Simulation summary

fluorite-type cobalt disilicide (Fm-3m), (001) top surface, current in that plane and perpendicular to [110], single crystal with fully diffuse surfaces by r2SCAN + a Boltzmann size-effect model (remark: not checked against measurements; its bulk resistivity comes from a calculation that missed its lab check) -> 295 K resistivity of a square nanowire, 5 nm × 5 nm cross-section 28.4 μΩ cm, 295 K resistivity of a square nanowire, 10 nm × 10 nm cross-section 18.2 μΩ cm, 295 K resistivity of a square nanowire, 20 nm × 20 nm cross-section 13.2 μΩ cm
H-covered Si(001)-2×1, with one Sn atom just under the site, reaction H* + H* → H2(g) (recombinative desorption) at neighbouring atoms of two dimers in one row (Si-H and Si-H), 2.36 nm² cell by r2SCAN+rVV10 (remark: this method missed its lab check on barriers) -> Ea 2.31 eV, Eb,rev referenced to the adsorbed products 0.02 eV, overall energy barrier including desorption (largest rise from any state to a later one) 2.32 eV
c-boron nitride, Cu interstitial defect (Cuᵢ), in the lowest form on its migration path by DFT-HSE06 (remark: not checked against measurements) -> charge-state +1 relaxation volume, Fermi level pinned to the valence band edge 16.3 Å³, relaxation volume for q = +1, EF at the CBM 16.8 Å³
polar α-In₂Se₃-type monolayer Ga₂Se₃ covered with a monolayer of GaSe, 1×1 on 1×1 cells, the polar layer strained to fit, the polar layer's dipole away from GaSe, which lies on its sixfold side by optB86b-vdW (remark: not checked against measurements) -> valence band maximum of GaSe relative to that of the polar layer 0.202 eV, valence-band maximum (VBM) energy of GaSe aligned to the vacuum beneath the polar layer -4.769 eV, CBO (GaSe CBM minus polar-layer CBM) 1.221 eV, conduction band minimum of GaSe relative to the vacuum level below the polar layer -2.687 eV
a-InGaZnO₄ model prepared by cooling at 270 K/ps, Zn atom (neighbours O at 1.88, 1.90 and 1.95 Å; nearest metal Zn at 3.07 Å; 2.02 Å from the defect) at an O vacancy (charge +1; the missing O was bonded to 1 Ga and 2 Zn; nearest metals Ga at 1.6 Å, Zn at 2.0 Å, Zn at 2.4 Å, Ga at 2.7 Å and Ga at 2.7 Å) by LAK on r2SCAN geometries (remark: not checked against measurements; a learned potential made the glass; the isotropic part lacks core polarization; this form is never the stable one in HSE06) -> isotropic part of the ⁶⁷Zn hyperfine interaction 0.2 MHz, principal ⁶⁷Zn HFCC (smallest in magnitude) -3.0 MHz, ⁶⁷Zn hyperfine tensor eigenvalue of second-largest magnitude -4.9 MHz, zinc-67 principal hyperfine parameter A of largest magnitude 8.5 MHz
CH₃C(CH₂)(CH₃)N(a) → CH₃C(CH₂)CH₃(a) + N(a) on the Si-terminated (112) face of the tetragonal polymorph of MoSi₂ by rev-vdW-DF2 (remark: not checked against measurements; the surface itself rearranges) -> reaction energy for separately adsorbed reactants and products 0.18 eV
amorphous Si₃N₄ bearing 4.3 NH₂ groups and 4.3 NH groups per square nanometer, surface N atom (bonded to H and 2 Si; 3.5 Å below the adsorbate-free surface's top heavy atom) beside reacted MoF6 (split into F5Mo (on N) and F (on Si)), coverage 0.86 per nm² by r2SCAN+rVV10 (remark: one small patch, and a learned potential made the glass; the surface is metastable, as it has a lower form; other products may be lower) -> r(N-H) 1.02 Å, r(N-Si) 1.74 Å
chlorine incorporated in place of oxygen in an amorphous oxide of In, Ga and Zn in the atomic ratio 1:4:1, at an O site originally bonded to Ga at 1.90 Å, Ga at 1.90 Å, Ga at 1.92 Å, Fermi level at the conduction band minimum, against ½Cl2 and ½O2 by DFT-HSE06 (remark: a learned potential made the glass; not checked against measurements; one site in one model; may include the glass's own relaxation; includes a lasting rearrangement of the glass) -> ΔEf (charge +1) 2.72 eV, ΔEf (charge -1) 3.19 eV
ditungsten nitride (W₂N) (I4₁/amd), randomly distributed substitutional Cl on N sites, 6.2 per 100 lattice sites, or 19% of the N sites by DFT-PBEsol (remark: the lattice partly rebuilt itself on relaxing; a cell changed shape, which a film might not allow; not fully relaxed) -> g(EF), electronic density of states per atom at the Fermi level 0.50 states/(eV atom)
rutile TiO2 (P42/mnm), vacancy of Ti, charge 0, spin 1, about C1 symmetry, nucleus: O with 1 O at 1.21 Å, part of the defect and with the most spin by r2SCAN on HSE06 geometries (remark: the state is in doubt; in a test radical the isotropic part was over 25% off the all-electron value) -> isotropic hyperfine interaction with the oxygen-17 nucleus -62.5 MHz, ¹⁷O axial hyperfine parameter b with A∥ = a + 2b 48.7 MHz
the gas-phase dissociative electron attachment e⁻ + Os(OH)4 → Os(OH)3⁻ + OH by B2GP-PLYP-D3(BJ)//ωB97X-D3(BJ) (remark: not checked against measurements; a ground state's spin is unsure) -> thermochemical threshold at 0 K 1.84 eV
ionizing electron–InH₂(OH) collision producing InH₂ + OH⁺ + 2e in the gas phase by r2SCAN-D4//ωB97X-D3(BJ) (remark: not checked against measurements) -> thermochemical threshold at 0 K 16.80 eV
amorphous HfO2 with 6.7 OH per nm², reaction [C4H10O3Si]H* + HfCp(NMe2)3 → [C4H10O3Si]Hf(C5H5)(NMe2)2* + HNMe2 (HfCp(NMe2)3 = (cyclopentadienyl)tris(dimethylamido)hafnium) at a full inhibitor layer of butyltrihydroxysilane (bound by Si(nBu)(OH)3 + OH* → SiC4H11O3* + H2O; 4.2 per nm²), less one molecule per cell,, 1.19 nm² cell by r2SCAN+rVV10 (remark: not checked against measurements; one patch of a glass that a learned potential made; the reference layer relaxed to a lower form; the separated products may be too high) -> overall energy change of reaction from isolated reactants to isolated products -1.34 eV
an O vacancy near the interface of amorphous HfO2 on amorphous InGaZnO4, 0.0 Å into the amorphous HfO2 from interface 1 by TASK (remark: one site in one model; one charge is only metastable; includes a wider rearrangement of the stack; a lower structure may be missing; the same calculation in HSE06 missed its lab check) -> (+2/+1) charge transition level above the a-InGaZnO₄ VBM 3.26 eV, (+2/0) charge transition level above the a-InGaZnO₄ VBM 2.63 eV
an isolated pair of neutral K and Ba atoms, lowest electronic state found, head-on collision, by centre-of-mass energy by scalar-relativistic r2SCAN (remark: not checked against measurements) -> classical turning point at 1000 eV 0.606 Å, classical turning point at 3000 eV 0.4155 Å
a parallel bilayer of WSe2 midway between AbA BcB and AbA CaC stacking, under a vertical pressure of 1 GPa, sites lettered from the bottom, anions in capitals by optB86b-vdW (remark: not checked against measurements; sensitive to the choice of valence shells) -> ΔH relative to AbA BcB 22.42 meV per unit cell, vertical distance between the nearest atomic planes of adjacent layers 3.185 Å